When the gas-phase dissociative ionization e⁻ + GeEtCl → GeEt + Cl⁺ + 2 e⁻ is calculated with B2GP-PLYP-D3(BJ)//ωB97X-D3(BJ) (remark: not checked against measurements), the 0 K thermochemical limit for the reaction is 17.03 eV.
When the gas-phase dissociative ionization e⁻ + Ga(MeCp)Me2 → GaMe2 + MeCp⁺ + 2 e⁻ is calculated with r2SCAN-D4//ωB97X-D3(BJ) (remark: not checked against measurements; a ground state's spin is unsure), the 0 K thermochemical limit for the reaction is 10.60 eV.
We ran B2GP-PLYP-D3(BJ)//ωB97X-D3(BJ) on the gas-phase dissociative ionization e⁻ + GeCl2(py) → GeCl2 + pyridine⁺ + 2 e⁻ (py: pyridine) (remark: not checked against measurements) and found that its 0 K thermochemical limit for the reaction is 10.19 eV.
We ran CCSD(T)//ωB97X-D3(BJ) on the electron-attachment-induced cleavage of vapor-phase MoClBr$_2$ into neutral MoClBr and the atomic bromine anion (remark: not checked against measurements) and found that its 0 K thermochemical limit for the reaction is 0.04 eV.
We ran B2GP-PLYP-D3(BJ)//ωB97X-D3(BJ) on the EI fragmentation ZrCl$_4$(AsH$_3$) + e⁻ → [AsH$_3$]⁺ + ZrCl$_4$ + 2e⁻ (gas phase) (remark: not checked against measurements) and found that its 0 K thermochemical limit for the reaction is 10.08 eV.
When the electron-induced loss of a singly charged bromine cation from gas-phase InBr$_2$ leaving neutral InBr and 2 free electrons is calculated with r2SCAN-D4//ωB97X-D3(BJ) (remark: not checked against measurements), the 0 K thermochemical limit for the reaction is 13.48 eV.
When the gas-phase dissociative ionization e⁻ + SiH2(tBu) → SiH2⁺ + tBu + 2 e⁻ is calculated with r2SCAN-D4//ωB97X-D3(BJ) (remark: not checked against measurements), the 0 K thermochemical limit for the reaction is 11.29 eV.
When the electron-attachment-induced cleavage of vapor-phase WOCl$_2$ into neutral WCl$_2$ and the atomic oxygen anion is calculated with CCSD(T)//ωB97X-D3(BJ) (remark: not checked against measurements; some of this molecule's thresholds have a large triples correction; a ground state's spin is unsure), the 0 K thermochemical limit for the reaction is 6.32 eV.
When the gas-phase EI fragmentation pathway Mo(CO)₃(PH₃) + e⁻ → [Mo(CO)₂(PH₃)]⁺ + CO + 2e⁻ is calculated with r2SCAN-D4//ωB97X-D3(BJ) (remark: not checked against measurements; a ground state's spin is unsure), the 0 K thermochemical limit for the reaction is 9.34 eV.
When the gas-phase dissociative electron attachment e⁻ + SiCl(OH)2 → SiCl(OH) + OH⁻ is calculated with PBE0-D3(BJ)//ωB97X-D3(BJ) (remark: not checked against measurements), the 0 K thermochemical limit for the reaction is 1.89 eV.
When the gas-phase ion-pair formation e⁻ + AlMe3(OMe2) → AlMe3⁻ + Me2O⁺ + e⁻ is calculated with PBE0-D3(BJ)//ωB97X-D3(BJ) (remark: not checked against measurements), the 0 K thermochemical limit for the reaction is 10.37 eV.
We ran r2SCAN-D4//ωB97X-D3(BJ) on the gas-phase dissociative electron attachment e⁻ + Ti(O)H2 → TiH2⁻ + O (remark: not checked against measurements; a ground state's spin is unsure) and found that its 0 K thermochemical limit for the reaction is 6.52 eV.
We ran CCSD(T)//ωB97X-D3(BJ) on the gas-phase dissociative ionization e⁻ + HfH(NMe2) → HfH + NMe2⁺ + 2 e⁻ (remark: not checked against measurements; the spin-orbit correction may lower a closed shell slightly too much; a ground state's spin is unsure; the ion is taken intact, though it has a lower isomer) and found that its 0 K thermochemical limit for the reaction is 13.11 eV.
When the gas-phase ion-pair formation e⁻ + SbMe2(SMe) → SbMe(SMe)⁺ + CH3⁻ + e⁻ is calculated with CCSD(T)//ωB97X-D3(BJ) (remark: not checked against measurements), the 0 K thermochemical limit for the reaction is 9.34 eV.
We ran r2SCAN-D4//ωB97X-D3(BJ) on the gas-phase dissociative ionization e⁻ + GaMeBr → GaBr + CH3⁺ + 2 e⁻ (remark: not checked against measurements) and found that its 0 K thermochemical limit for the reaction is 11.04 eV.
We ran ωB97M-V//ωB97X-D3(BJ) on the gas-phase dissociative ionization e⁻ + SiI(OMe)3 → Si(OMe)3 + I⁺ + 2 e⁻ (remark: not checked against measurements) and found that its 0 K thermochemical limit for the reaction is 13.95 eV.